[DFT-PBEsol] diffusion of the N self-interstitial along the Σ7 (21-30) twin boundary in WC-type TaN (remark: not checked against measurements): segregation energy relative to the same defect in bulk TaN (negative = favourable) = -5.75 eV